DFT (r2SCAN) predicts that orthorhombic Li2AcInSe4 [Ama2, #40] has a volume of 26.0 Å³/atom.
DFT (r2SCAN) predicts that scheelite-type gadolinium arsenate has a shear modulus of 71 GPa and a Young's modulus of 184 GPa.
DFT (r2SCAN) gives trigonal InRh12Sb10Se13(10-11) surface [P3, #143] an adsorption energy of whole H2 in r2SCAN of -0.61 eV.
DFT (r2SCAN) gives hexagonal MgPtGe [P-62m, #189] a volume of 16.8 Å³/atom.